hexagonal close-packed strontium, (101̄0)-oriented surface, 7.2 Å slab / PET-OMat-S (machine-learned potential) / γ_surf: 0.3 J/m^2
PdNiGeSi (Pmm2), (110) surface, 9.4 Å film / MACE-MPA-0 (machine-learned potential) / γ_surf: 0.6 J/m^2
IrRu₂NiGe₂ (P4̄m2), (001)-oriented surface, 6.2 Å slab / MACE-MPA-0 (machine-learned potential) / γ_surf: 1.5 J/m^2
TiNbO₄ (Cmmm), (100)-oriented surface, 13.4 Å slab / DFT (r2SCAN) (remark: doubtful: it includes the strain energy of another functional's geometry) / γ_surf: 0.8 J/m^2
Cd₂SeTe (Pmn2₁), (100)-oriented surface, 8.9 Å slab / PET-OMat-S (machine-learned potential) / γ_surf: 0.2 J/m^2
Co₂NiAl (I4/mmm), (100)-oriented surface, 3.5 Å slab / SevenNet-l3i5 (machine-learned potential) / γ_surf: 2.0 J/m^2
AlBN₂ (R3m), (112̄0)-oriented surface, 14.2 Å slab / DFT-PBEsol (remark: doubtful: the cells may differ in a second way, such as a distortion that only some of them made, so their differences needn't come from the stated change) / γ_surf: 0.9 J/m^2
SeS (P4/mmm), (001) surface, 11.0 Å film / vdW-DF2 (remark: doubtful: it includes the strain energy of another functional's geometry) / γ_surf: 0.2 J/m^2
TiVGe₂Si₂ (C2), (100)-oriented surface, 4.2 Å slab / DFT (r2SCAN) (remark: doubtful: it includes the strain energy of another functional's geometry) / γ_surf: 1.4 J/m^2
Ag₃Pd (Pm3̄m), (111)-oriented surface, 4.7 Å slab / RPBE (remark: doubtful: it includes the strain energy of another functional's geometry) / γ_surf: 0.8 J/m^2
chalcopyrite CuGaSe2 (I-42d), (110) surface, 7.9 Å film / PBE+D3(BJ) (remark: doubtful: it includes the strain energy of another functional's geometry) / γ_surf: 0.6 J/m^2
delta′-NbN (P63/mmc), (10-10) surface, 7.7 Å film / PET-OMat-S (machine-learned potential) / γ_surf: 1.7 J/m^2